Simulation summary

compound; symmetry; system; method; remark; result
gaseous VCl3(OtBu)⁻; -; anion of: (tert-butoxo)trichlorovanadium; ωB97M-V//ωB97X-D3(BJ); -; ground-state spin multiplicity 3
O vacancy in the near-interface region of amorphous Al₂O₃ on a single WSe₂ layer; -; interface 2, depth 5.5 Å into a-Al₂O₃, 3 aluminum neighbors; HSE06+D3(BJ); "one site in one model; this method missed its lab check"; isotropic Al-27 hyperfine coupling of the atom with the most spin (charge state +1) 614.5 MHz
amorphous indium-zinc oxide (2:1 In:Zn); -; "O atom (bonded to 2 In and 1 Zn; 3.87 Å from the defect) at an O vacancy (charge +2; the missing O was bonded to 3 In and 1 Zn; nearest metals In at 2.0 Å, Zn at 2.4 Å, In at 2.5 Å, In at 2.6 Å and Zn at 3.2 Å)"; r²SCAN; "not checked against measurements; a learned potential made the glass; without the cell's charged background, about 0.2 eV higher per unit of positive charge; with the core hole its sign may differ"; "initial-state O 1s binding-energy shift (relative to its element's mean in the defect-free film) -0.23 eV; initial-state O 1s binding-energy shift (relative to the same atom without the defect) 0.00 eV"
in-plane As diffusion at the Rh(111)/TiN(111) coincidence interface (Ti-terminated TiN); -; 16:13 coincidence cell, rotation angle 13.9°, TiN strained by -0.4% and -0.4%; r²SCAN; "this method missed its lab check; an idealized interface"; "migration barrier of the pair of substitutional As and a vacancy on Rh sites (along [-101]) 1.60 eV; migration barrier of the pair of substitutional As and a vacancy on Rh sites (along [1-21]) 1.60 eV"
Pd_5/θ-TaN(0001) with 1 ML NH occupying the next N sites; -; lowest-energy flat-lying configuration; PBEsol; "a lower flat form between the capping groups may have been missed; an idealized termination"; "shortest Pd-Pd distance within the cluster 2.53 Å; shortest distance to a surface H atom 1.93 Å; net Bader charge on the cluster -0.44 e; net Hirshfeld spin moment on the cluster 1.1 μB; adhesion energy against the free cluster frozen in this shape (positive if bound) 1.69 eV"
HfC (hafnium carbide); Fm-3m, cubic; interstitial Ge (Geᵢ) diffusion; r²SCAN; -; "Bader charge of Ge (at the transition state) 0.45 e; magnetic moment of Ge (at the transition state) 0 μB; relaxation volume (at the transition state) 22.6 Å³; shortest Ge-C distance (at the transition state) 1.84 Å; shortest Ge-Hf distance (at the transition state) 2.26 Å"
reaction Ir(cyclo[CCH2CH2CHCHCH2CH2CH])(Cp)* → Ir(Cp)* + cyclo[CCH2CH2CHCHCH2CH2CH]* on Ir(100); -; -; RPBE//rev-vdW-DF2; "this method puts whole depositions too far uphill; an adsorbate's ring lies on the surface, and has nearly left its metal"; reaction energy (each species adsorbed separately) -0.67 eV
diamond cubic Si; Fd-3m; Pt on Si's site next to Se on Si's site, charge 0, spin 1, about C3v symmetry, nucleus: Si with 1 Pt at 2.32 Å and 3 Si at 2.34 to 2.36 Å, 2.32 Å from the atom with the most spin, mean of 3 alike; HSE06; "the ground state is unsure; sensitive to the k-mesh; rough, as it's sensitive to the k-mesh; the isotropic part lacks core polarization"; "isotropic ²⁹Si hyperfine coupling a -61.5 MHz; axial ²⁹Si hyperfine coupling b (A∥ = a + 2b) -9.87 MHz"
gaseous PbOF2; -; name: difluorooxolead; binary-encounter-Bethe (BEB) theory on G0W0 levels//ωB97X-D3(BJ); "not checked against measurements; too low, as an outer core shell is left out"; "total electron-impact ionization cross section at 100 eV 7.48 Å²; total electron-impact ionization cross section at 200 eV 6.50 Å²; total electron-impact ionization cross section at 500 eV 4.12 Å²; total electron-impact ionization cross section at 1000 eV 2.58 Å²"
wurtzite AlN; -; Ti_Al–Be_Al pair, charge +1, spin 1/2, about Cs symmetry, nucleus: N with 3 Al at 1.89 Å, with the most spin; r²SCAN on HSE06 geometries; in a test radical the isotropic part was over 25% off the all-electron value; "isotropic ¹⁴N hyperfine coupling a 42.8 MHz; axial ¹⁴N hyperfine coupling b (A∥ = a + 2b) 34.3 MHz"
a free-standing (011) film of 8 cation layers cut from polar orthorhombic (Pca21) HfO2; -; polar axis c, with 3 HCl taken up on each face per 37 Å² cell; r²SCAN+rVV10; "not checked against measurements; it may have no barrier to the lower form; only metastable"; change from the bulk in the spacing between cation layers 7 and 8 (counted from the polarization's positive face) 0.6 %
AlSb (aluminum antimonide); F-43m, cubic; Al recoil, E_PKA = 13.1 eV, single run, coordination 4 Sb, 144-atom box, 0 K, recoil angle ≈3° to [111] and 3° to a PKA-to-neighbor bond vector, impact parameter b = 0.1 Å for Sb 2.7 Å ahead; RPBE on r²SCAN geometries; not checked against measurements; energy stored in the relaxed damage 3.89 eV
diamond-cubic Ge; -; Sr_Ge, defect charge -2, off-center Sr resembling an interstitial next to a vacancy, scattering by free carriers excluded, 1e20 defects per cm³; r²SCAN + T-matrix and Boltzmann transport; "this method missed its lab check on dopants that give free carriers; rough, as an atom is too loosely held to be harmonic"; "lattice thermal conductivity at 300 K (free paths limited by boundaries to 20 nm) 5.36 W/(m K); lattice thermal conductivity at 300 K (free paths limited by boundaries to 100 nm) 8.65 W/(m K); lattice thermal conductivity at 300 K (free paths limited by boundaries to 1000 nm) 12.0 W/(m K)"
amorphous indium-zinc oxide (1:3 In:Zn); -; "Zn atom (bonded to 5 O; to 4 O without the defect; 2.90 Å from the defect) at interstitial H (charge -1; as a hydroxyl; nearest metals In at 2.6 Å, Zn at 2.7 Å, In at 2.7 Å, Zn at 2.9 Å and Zn at 2.9 Å)"; r²SCAN; "not checked against measurements; a learned potential made the glass; it may ionize in a larger cell; metals trap two of the electrons, and in HSE06 such forms are almost never as stable as charge +1; includes a lasting rearrangement of the glass; without the cell's charged background, about 0.2 eV higher per unit of positive charge; with the core hole its sign may differ"; "initial-state Zn 1s binding-energy shift (relative to its element's mean in the defect-free film) -0.41 eV; initial-state Zn 1s binding-energy shift (relative to the same atom without the defect) -0.28 eV"
H-covered InN(000-1); -; "reaction AlCl3(g) + H* → AlCl2* + HCl(g) (exchange with a surface group; the molecule's Cl atom bonds to the surface group's H atom, and the rest of the molecule stays on the surface) at a surface N atom, H on three top atoms in four, 1.30 nm² cell"; rev-vdW-DF2//r²SCAN+rVV10; not checked against measurements; "adsorption energy before reaction (negative if bound) -3.42 eV; reaction energy (from the separated reactants to the separated products) -0.46 eV; reaction energy (from the separated reactants to the adsorbed products, before desorption) -0.82 eV; desorption energy of the gaseous product 0.36 eV"
zinc-blende Si₀.₅Ge₀.₅; -; Sb_Si–B_Si pair, an ordered alloy, charge 0, Cs symmetry, local vibrational mode: the 3rd highest of 3; HSE06 at r²SCAN's lattice; -; harmonic wavenumber (64-site cell, one k-point) 542 cm-1